Zr$_{4}$WC$_{5}$ (No. 166) (+1.2% uniaxial strain parallel to [0001]) was studied in PBEsol, where its average transverse strain equals -0.300 %.
Within PBE, Fe$_{3}$TlTe$_{3}$ (No. 176) (+2.4% uniaxial strain parallel to [0001]) is found to have an average transverse strain of -0.613 %.
MgGeN$_{2}$ (No. 156) (+3% uniaxial strain parallel to [0001]) was studied in r²SCAN, where its average transverse strain equals -0.474 %.
Within PBE, hexagonal La$_{2}$O$_{3}$ (No. 164) (+2% uniaxial strain parallel to [0001]) is found to have an average transverse strain of -0.479 %.
Fe$_{2}$Pt$_{3}$Ni$_{3}$ (No. 99) (+1% uniaxial strain parallel to [001]) was studied in PBEsol (remark: doubtful), where its average transverse strain equals -0.385 %.
CoMnO3 (R-3) (+3% uniaxial strain along [0001]) was studied in PBEsol, where its average transverse strain equals -0.916 %.
AlB2-type VB$_{2}$ (-0.8% uniaxial strain parallel to [1$\bar{1}$00]) was studied in PBE, where its average transverse strain equals 0.147 %.
Within PBE, MnCo$_{4}$Ni$_{3}$ (No. 115) (-2% uniaxial strain parallel to [001]) is found to have an average transverse strain of 0.801 %.
Within PBE, KBa$_{4}$Sb$_{3}$O (No. 140) (-1% uniaxial strain parallel to [001]) is found to have an average transverse strain of 0.269 %.
CaMgCuS$_{3}$ (No. 174) (+1% uniaxial strain parallel to [0001]) was studied in PBE, where its average transverse strain equals -0.154 %.
Within rev-vdW-DF2, Sc$_{2}$Ge$_{2}$Te$_{5}$ (No. 164) (+0.5% uniaxial strain parallel to [11$\bar{2}$0]) is found to have an average transverse strain of -0.129 %.
Within LDA, InGaP$_{2}$ (No. 156) (-0.8% uniaxial strain parallel to [0001]) is found to have an average transverse strain of 0.173 %.
Within PBEsol, TiMoSeS (No. 156) (-0.75% uniaxial strain parallel to [11$\bar{2}$0]) is found to have an average transverse strain of 0.209 %.
Se (No. 152) (+1% uniaxial strain parallel to [11$\bar{2}$0]) was studied in PBE+D3(BJ), where its average transverse strain equals -0.229 %.
Within PBE+D3(BJ), 1T-SnSe$_{2}$ (No. 164) (-1% uniaxial strain parallel to [1$\bar{1}$00]) is found to have an average transverse strain of 0.324 %.
Within PBEsol, CdZnTe$_{2}$ (No. 156) (+1.6% uniaxial strain parallel to [1$\bar{1}$00]) is found to have an average transverse strain of -0.486 %.
Within PBEsol, rutile-type CaBr2 (P42/mnm) (+2% uniaxial strain along [110]) is found to have an average transverse strain of -0.378 %.
Mg8S7Se (P3m1) (+0.5% uniaxial strain along [1-100]) was studied in PBE, where its average transverse strain equals -0.168 %.
CdSiNSb (No. 156) (+1.5% uniaxial strain parallel to [1$\bar{1}$00]) was studied in PBE, where its average transverse strain equals -0.340 %.
Within PBEsol, LiMn$_{4}$O$_{8}$ (No. 166) (+2% uniaxial strain parallel to [0001]) is found to have an average transverse strain of -0.074 %.
Within PBE, Zr$_{2}$OsCu (No. 123) (+0.8% uniaxial strain parallel to [110]) is found to have an average transverse strain of -0.281 %.
tetragonal Ag1 Al1 Pt1 Ru2 (I4mm) (uniaxial [110] strain of +3%) was studied in PBEsol, where its average transverse strain equals -1.034 %.
C40 CrSi$_{2}$ (+3% uniaxial strain parallel to [0001]) was studied in PBEsol, where its average transverse strain equals -0.619 %.
Within LDA, Mn$_{3}$Pt (No. 194) (+1.5% uniaxial strain parallel to [1$\bar{1}$00]) is found to have an average transverse strain of -0.381 %.
Within LDA, B$_{2}$TaNbO$_{8}$ (No. 119) (-1% uniaxial strain parallel to [110]) is found to have an average transverse strain of 0.328 %.
Within PBE, In$_{2}$GaAl$_{2}$Sb$_{5}$ (No. 160) (-0.5% uniaxial strain parallel to [1$\bar{1}$00]) is found to have an average transverse strain of 0.140 %.
Cu$_{2}$Sc$_{2}$S$_{3}$Se (No. 5) (-2% uniaxial strain parallel to [100]) was studied in PBEsol (remark: doubtful), where its average transverse strain equals 0.970 %.
Ga$_{2}$AlP$_{3}$ (No. 156) (-1% uniaxial strain parallel to [0001]) was studied in PBEsol, where its average transverse strain equals 0.202 %.
Ba2TiNbS6 (P-3m1) (-0.8% uniaxial strain along [1-100]) was studied in PBEsol, where its average transverse strain equals 0.190 %.
Within PBE, LaNiSnH2 (P63/mmc) (+1.5% uniaxial strain along [0001]) is found to have an average transverse strain of -0.313 %.
Within PBEsol, CuPt-ordered InGaSb$_{2}$ (No. 160) (-2% uniaxial strain parallel to [11$\bar{2}$0]) is found to have an average transverse strain of 0.532 %.
Within rev-vdW-DF2, TaMoS$_{2}$Te$_{2}$ (No. 187) (+0.8% uniaxial strain parallel to [0001]) is found to have an average transverse strain of -0.052 %.